Task: estimate the r2SCAN+rVV10 result for Sc-doped layered hexagonal AlN (33.3% of cation sites, layers held flat) (film constrained in plane to the (0001) net of the wurtzite phase, equibiaxial strain -3%, alloy modeled by one Al32Sc16N48 SQS) (remark: not checked against measurements).
Answer: a-axis lattice constant 3.164 angstrom and c 4.650 angstrom

Task: estimate the r2SCAN+rVV10 result for Mg-Ti codoped zincblende AlN with 16.7% and 16.7% of the cations replaced, respectively (0 GPa, Al32Mg8Ti8N48 quasirandom supercell, single configuration) (remark: not checked against measurements).
Answer: a-axis lattice constant 4.454 angstrom

Q: What does DFT (LDA) give for Sc-doped rutile TiO2 with 2 Sc replacing Ti and 2 interstitial Li per 8 formula units (most stable configuration found, cell and ions fully relaxed, C2 symmetry, ideal rutile axes (a ≤ b)) (remark: not checked against measurements)?
A: The a-axis lattice constant is 4.658 angstrom, the unit cell parameter b is 4.758 angstrom, the lattice constant c is 2.958 angstrom, the volume per f.u. is 32.74 Å3 and the maximum lattice angle deviation from 90° is 2.5 degrees.

Task: estimate the r2SCAN+rVV10 result for polar orthorhombic (Pca21) Hf0.5Zr0.5O2 with Y on 6.25% of the cation sites and Ta on 6.25% of the cation sites ((001) epitaxial film, -2% biaxial strain, alloy modeled by one Hf14Zr14Y2Ta2O64 SQS) (remark: not checked against measurements).
Answer: a-axis lattice constant 5.150 angstrom, b-axis lattice parameter 4.949 angstrom and c 5.143 angstrom